Simulation summary

polar o-ZrO2 with 9.38% of the cations replaced by Zn and 4.69% of the O sites left vacant as compensation, σ = 0, Zr29Zn3O61 SQS (one configuration), homogeneous P reversal through Pbcm, O anions traversing the metal planes / r2SCAN+rVV10 (remark: this method missed its lab check; real films switch at far lower fields) / homogeneous-switching coercive field from the path's steepest slope, forward: 14.5 MV/cm / ideal coercive field from the steepest point of the switching energy profile, backward: 10.7 MV/cm
polar o-phase of Hf0.5Zr0.5O2 (Pca2₁), σ = 0, Hf16Zr16O64 SQS (one configuration), homogeneous P reversal through Pbcm, O anions traversing the metal planes / GGA-PBEsol (remark: the same calculation in r2SCAN+rVV10 missed its lab check; real films switch at far lower fields) / homogeneous-switching coercive field from the path's steepest slope, forward: 16.1 MV/cm / ideal coercive field from the steepest point of the switching energy profile, backward: 16.1 MV/cm
polar o-HfO2 with 3.12% of the cations replaced by Mg and 1.56% of the O sites left vacant as compensation, (001)-oriented film at -2% epitaxial strain, biaxial, one Hf31MgO63 special quasirandom structure, uniform switching in which polar layers become spacers and vice versa / GGA-PBEsol (remark: the same calculation in r2SCAN+rVV10 missed its lab check; real films switch at far lower fields) / homogeneous-switching coercive field from the path's steepest slope, forward: 16.1 MV/cm / ideal coercive field from the steepest point of the switching energy profile, backward: 14.0 MV/cm
polar orthorhombic ZrO2 (space group Pca2_1) with 6.25% of the cations replaced by Y and 6.25% by Nb, (001) film, 0% biaxial strain, Zr28Y2Nb2O64 SQS cell, homogeneous polarization switching via Pbcm with O crossing the cation planes / LDA (remark: the same calculation in r2SCAN+rVV10 missed its lab check; real films switch at far lower fields) / homogeneous-switching coercive field from the path's steepest slope, forward: 14.6 MV/cm / ideal coercive field from the steepest point of the switching energy profile, backward: 14.8 MV/cm